With LDA, we obtain for Al<sub>3</sub>As<sub>2</sub>BNP [Cm] (remark: doubtful: it includes the strain energy of another functional's geometry) a mixing energy relative to Al<sub>3</sub>BNP<sub>3</sub> and Al<sub>3</sub>BNAs<sub>3</sub> in the Cm structure of -20.59 meV atom⁻¹.